Calculated properties

[PBE+D3(BJ)] Au2WS4 (P-42m, No. 111): volume = 24.0 Å³/atom
[PBEsol] InSbNi2O6 (R3, No. 146): volume = 10.9 Å³/atom